Simulation summary

When GeH₃Br [Cmc2₁] is calculated with r2SCAN+D4, the magnitude of the lattice energy is 41.3 kJ/mol and the lattice energy without the van der Waals correction is 24.0 kJ/mol.